Calculated properties

Q: What does BEEF-vdW on rev-vdW-DF2 geometries give for an ordered monolayer of the amine C12H27N (R-NH2 → RNH2*, R = dodecyl) on bare Au(111) (remark: not checked against measurements; without the herringbone reconstruction; a small difference, which magnifies errors; at one density or more, not every molecule is bonded to the surface)?
A: The ΔE_rxn per additional molecule for a coverage change from 4.58 to 5.49 nm⁻² (exothermic if negative) is -1.4 eV.

Q: What does rev-vdW-DF2 give for an ordered monolayer of the amine C18H39N (R-NH2 → RNH2*, R = octadecyl) on pristine (111) facet of Ir (remark: not checked against measurements; a thicker slab probably binds a little more strongly; a small difference, which magnifies errors)?
A: The ΔE_rxn per additional molecule for a coverage change from 3.93 to 4.49 nm⁻² (exothermic if negative) is -1.5 eV and the ΔE_rxn per additional molecule for a coverage change from 4.49 to 5.24 nm⁻² (exothermic if negative) is -1.3 eV.

Q: What does optB88-vdW on rev-vdW-DF2 geometries give for an ordered monolayer of the amine C10H6F17N (R-NH2 → RNH2*, R = 1H,1H,2H,2H-perfluorodecyl) on adsorbate-free NiAl(110) (remark: not checked against measurements; a small difference, which magnifies errors)?
A: The ΔE_rxn per additional molecule for a coverage change from 2.47 to 2.89 nm⁻² (exothermic if negative) is -2.2 eV and the ΔE_rxn per additional molecule for a coverage change from 2.89 to 3.46 nm⁻² (exothermic if negative) is -1.6 eV.

Task: estimate the r2SCAN+rVV10 on rev-vdW-DF2 geometries result for an ordered monolayer of the sulfonic acid C10H5F17O3S (R-SO3H → RSO3* + H*, R = 1H,1H,2H,2H-perfluorodecyl, H* on a surface anion) on adsorbate-free GaN(10-10) (remark: not checked against measurements; a small difference, which magnifies errors).
Answer: ΔE_rxn per additional molecule for a coverage change from 2.03 to 2.43 nm⁻² (exothermic if negative) -4.6 eV and ΔE_rxn per additional molecule for a coverage change from 2.43 to 3.04 nm⁻² (exothermic if negative) -5.1 eV

Task: estimate the optB88-vdW on rev-vdW-DF2 geometries result for an ordered monolayer of the silanetriol C12H28O3Si (O-H* + R-Si(OH)3 → O-Si(OH)2R* + H2O, R = dodecyl) on hydroxylated monoclinic HfO2(-111), with 2.3 terminal OH and 2.3 bridging OH per nm² (remark: not checked against measurements; the silanes aren't cross-linked; a small difference, which magnifies errors; at one density or more, protons moved, so the layer isn't quite the equation's product; at one density or more, includes a rearrangement of the surface).
Answer: ΔE_rxn per additional molecule for a coverage change from 2.29 to 4.58 nm⁻² (exothermic if negative) -1.8 eV

Q: What does rev-vdW-DF2 give for an ordered monolayer of the phosphonic acid C2H7O3P (R-PO(OH)2 → RPO3H* + H*, R = ethyl, H* on a surface anion) on bare SnO2(110) in the rutile structure (remark: not checked against measurements; sensitive to the slab's thickness; a small difference, which magnifies errors; at one density or more, a proton has passed between the heads, so the equation gives their average form; at one density or more, protons moved, so the layer isn't quite the equation's product)?
A: The ΔE_rxn per additional molecule for a coverage change from 2.33 to 3.11 nm⁻² (exothermic if negative) is -1.9 eV.

Task: estimate the rev-vdW-DF2 result for an ordered monolayer of the carboxylic acid C19H38O2 (R-COOH → RCOO* + H*, R = octadecyl, H* on a surface anion) on clean (1-102) facet of α-phase Al2O3 (remark: not checked against measurements; a small difference, which magnifies errors).
Answer: ΔE_rxn per additional molecule for a coverage change from 2.74 to 4.11 nm⁻² (exothermic if negative) -4.9 eV

Q: What does r2SCAN+rVV10 on rev-vdW-DF2 geometries give for an ordered monolayer of the thiol C18H38S (R-SH → RS* + ½ H2, R = octadecyl) on bare Ni(111) (remark: not checked against measurements; a small difference, which magnifies errors)?
A: The ΔE_rxn per additional molecule for a coverage change from 3.85 to 4.81 nm⁻² (exothermic if negative) is -3.4 eV and the ΔE_rxn per additional molecule for a coverage change from 4.81 to 5.50 nm⁻² (exothermic if negative) is -3.3 eV.

Q: What does optB88-vdW on rev-vdW-DF2 geometries give for an ordered monolayer of the amine C4H11N (R-NH2 → RNH2*, R = butyl) on pristine (110) facet of Nb (remark: not checked against measurements; a small difference, which magnifies errors)?
A: The ΔE_rxn per additional molecule for a coverage change from 3.72 to 4.34 nm⁻² (exothermic if negative) is -1.3 eV and the ΔE_rxn per additional molecule for a coverage change from 4.34 to 5.21 nm⁻² (exothermic if negative) is -0.6 eV.

Task: estimate the r2SCAN+rVV10 on rev-vdW-DF2 geometries result for an ordered monolayer of the carboxylic acid C13H23F3O2 (R-COOH → RCOO* + ½ H2, R = 12,12,12-trifluorododecyl) on pristine (111) facet of Al (remark: not checked against measurements; a thicker slab binds a little more weakly; a small difference, which magnifies errors).
Answer: ΔE_rxn per additional molecule for a coverage change from 3.63 to 4.15 nm⁻² (exothermic if negative) -2.9 eV and ΔE_rxn per additional molecule for a coverage change from 4.15 to 4.84 nm⁻² (exothermic if negative) -2.8 eV

Q: What does rev-vdW-DF2 give for an ordered monolayer of the carboxylic acid C7H5F9O2 (R-COOH → RCOO* + H*, R = 1H,1H,2H,2H-perfluorohexyl, H* on a surface anion) on bare w-ZnO(10-10) (remark: not checked against measurements; a small difference, which magnifies errors)?
A: The ΔE_rxn per additional molecule for a coverage change from 1.99 to 2.39 nm⁻² (exothermic if negative) is -2.1 eV and the ΔE_rxn per additional molecule for a coverage change from 2.39 to 2.98 nm⁻² (exothermic if negative) is -3.0 eV.

Task: estimate the optB88-vdW on rev-vdW-DF2 geometries result for an ordered monolayer of the sulfonic acid C18H38O3S (R-SO3H → RSO3* + H*, R = octadecyl, H* on a surface anion) on bare β-Ga2O3(010) (remark: not checked against measurements; the uncoated surface has a lower, rebuilt form; a small difference, which magnifies errors).
Answer: ΔE_rxn per additional molecule for a coverage change from 1.46 to 2.91 nm⁻² (exothermic if negative) -4.7 eV and ΔE_rxn per additional molecule for a coverage change from 2.91 to 4.37 nm⁻² (exothermic if negative) -4.6 eV